Calculated properties

crystal; system; theory; result
polar Pca2₁ ZrO2 containing Mg on 3.12% of cation sites together with compensating O-site vacancies on 1.56% of O sites; (001) film at -3% biaxial strain, one quasi-random Zr31MgO63 cell; r2SCAN+rVV10; "Bader charge of Mg (average) 1.76 e; Bader charge of Zr (average) 2.68 e; Bader charge of O (average) -1.35 e"
polar orthorhombic (Pca21) HfO2 with Mg on 3.12% of the cation sites and compensating vacancies on 1.56% of the O sites; (001) film at 0% biaxial strain, one quasi-random Hf31MgO63 cell; r2SCAN+rVV10; "Bader charge of Mg (average) 1.77 e; Bader charge of Hf (average) 2.73 e; Bader charge of O (average) -1.37 e"